compound	space group	case	method	remark	result
baddeleyite (ZrO2)	-	Pt_Zr, net spin 2 μB at charge +2 and 1 μB at charge +1	HISS + one-dimensional multiphonon theory with HSE06 coupling	the same atoms are lower as another defect; the host also self-traps holes; other routes probably dominate; such values missed their lab check badly, and real capture can be far faster	σp(T = 300 K) for direct multiphonon capture of a hole at a defect of charge +1 2.1e-19 cm²
chlorinated m-HfO2(-111) with 2.3 terminal Cl and 6.9 bridging Cl per nm²	-	one impact of a neutral 25 eV Ar atom, incident along the normal, aimed at a point 0.1 Å from the middle of the widest gap between the top atoms, on a line that passes 0.14 Å from O 0.6 Å below the top and 1.89 Å from Hf 0.1 Å below the top, slab at 0 K	PBEsol on r²SCAN geometries	not checked against measurements; one trajectory, not a mean	E_final − E_initial (relaxed slab + outgoing species at rest vs. untouched slab + free projectile) 2.05 eV
rock-salt MgO with 1 Ti on Mg sites and 1 Mg vacancy in a 16-formula-unit supercell	-	lowest arrangement found, stress-free, space group I4/mmm, pseudocubic axes a ≤ b ≤ c	DFT-PBEsol	the same calculation in PBEsol on the r2SCAN+rVV10 structure missed its lab check	a-axis high-frequency permittivity ε∞ 3.47; optical dielectric constant along the b axis 3.47; ε∞ (E ∥ c) 3.42
HfZrO4	Pc	W on Hf's site next to interstitial O, polar orthorhombic phase, Hf and Zr in alternate (001) planes, charge +1, spin 1/2, about C1 symmetry, nucleus: Zr with 8 O at 2.13 to 2.46 Å, 4.4 Å from the atom with the most spin	r²SCAN on HSE06 geometries	hardly checked against measurements for such a metal; this charge is never the stable one; the isotropic part lacks core polarization; in a test radical the isotropic part was over 25% off the all-electron value	⁹¹Zr anisotropic hyperfine coupling constant b (A∥ = a + 2b) -2.76 MHz